At the r2SCAN+rVV10 level, C2H6ClN5O4 (space group P-1, #2) shows an average Bader volume of C of 4.5 Å3, an average Bader volume of H of 2.7 Å3, an average Bader volume of O of 16.2 Å3, an average Bader volume of N of 14.4 Å3 and an average Bader volume of Cl of 5.3 Å3.
At the r²SCAN level, GdRb2F6 (space group P-62m, #189) shows an atomic volume of 17 A^3/atom.
According to r²SCAN, Al3Ga2PtSc3 (space group P-62m, #189) has an imaginary part of the dielectric constant due to interband transitions at 3 eV of 15 and an imaginary part of the dielectric constant due to interband transitions at 5 eV of 10.
According to r²SCAN, Sn3Fe (space group Cmce, #64) has a net spin moment of 0.6 μ_B/atom.
According to r²SCAN, Tl2Mg2Ba (space group I4/mmm, #139) has a CIELAB lightness L* of 81, a CIELAB red-green coordinate a* of 0.00, a CIE 1976 b* coordinate of 10 and a colour coordinate C* (CIELAB) of 10.
According to r²SCAN, NiSc6Te2 (space group P-62m, #189) has a ħω_p of 2.19 eV, a Fermi velocity vF (rms) of 1.93 ×10⁵ m/s, a product of electrical resistivity ρ and carrier mean free path λ of 22.1 ×10⁻¹⁶ Ω m², a lowest Drude plasma frequency of 1.44 eV, a max. plasma freq. of 3.20 eV and a product of bulk resistivity and mean free path (ρ0λ) along the optimal axis of 11.1 ×10⁻¹⁶ Ω m².
According to r²SCAN, CaPdZnSi2 (space group I-4m2) has a mean Bader charge on calcium atoms of 1.39 e, a mean Bader charge on palladium atoms of -0.84 e, a mean Bader charge on zinc atoms of 0.15 e and a mean Bader charge on silicon atoms of -0.35 e.
According to r2SCAN+U shifted to the HSE06 gap, Ti2O3 (space group C2/m, #12) has a calculated offset of the absorption onset above the band gap of 0.23 eV, a photon energy hν at the 10 per micron onset of direct absorption of 2.37 eV, an α_direct at λ = 589 nm of 0.88 per μm and a η_max of an ideal 0.5 μm thick solar cell (direct transitions only) of 19.1 %.
According to r2SCAN+rVV10, ScCsP2Se3S4 (space group C2, #5) has a S 3p PDOS per atom integrated over occupied states of 4.6 and an occupied S 3p band center relative to the valence band maximum of -2.14 eV.
According to r²SCAN, LiBiCuO3 (space group P-1) has a net spin moment of 0.0 μ_B/atom.
According to r²SCAN, Sn3AuPd4Sr2 (space group P-4m2, #115) (remark: metallic, and in good metals electrons carry most of the heat) has a ratio of bulk to shear moduli (K/G) of 6.62, a longitudinal speed of sound of 3.45 km/s, a transverse speed of sound of 1.22 km/s, a mean sound velocity vm of 1.39 km/s, a ΘD of 146 K and an amorphous limit of the lattice thermal conductivity of 0.41 W/(m·K).
At the r²SCAN level, PtIrMoTa (space group Pmmm, #47) shows an atomic volume of 15 A^3/atom.
According to r²SCAN, Ru7Nb4Ge6 (space group Im-3m, #229) has a Ge NQCC (absolute value) of 1.72 MHz and a frequency of the uppermost Ge NQR line of 0.287 MHz.
At the r²SCAN level, PdSrAs (space group P-6m2, #187) shows an imaginary part of the dielectric constant due to interband transitions at 0.5 eV of 3.9, an imaginary part of the dielectric constant due to interband transitions at 0.75 eV of 4.6, an imaginary part of the dielectric constant due to interband transitions at 1 eV of 24, an imaginary part of the dielectric constant due to interband transitions at 1.25 eV of 4.7, an imaginary part of the dielectric constant due to interband transitions at 1.5 eV of 2.3 and an imaginary part of the dielectric constant due to interband transitions at 2 eV of 8.7.
According to r2SCAN+rVV10, In2SrBaCl6 (space group R3, #146) has an atomic volume of 31 A^3/atom.
At the r²SCAN level, Pt12TiMg3 (space group P4/mmm, #123) shows a ratio of absorption cross-section to particle volume for a small sphere suspended in water at wavelengths of 400 to 700 nm of 11 μm²/μm³ and a ratio of absorption cross-section to particle volume for a small sphere suspended in water at wavelengths of 700 to 1350 nm of 3.7 μm²/μm³.